| Formula | Space group | Case | Method | Result |
|---|---|---|---|---|
| copper nickel oxide Cu2NiO4 | C2/m | (100) surface | r²SCAN | electron work function 6.03 eV |
| Nb-Cu-Pb compound NbCu3Pb10 | I4/m | - | r²SCAN | G-modulus 16 GPa; Young's modulus of elasticity 43 GPa |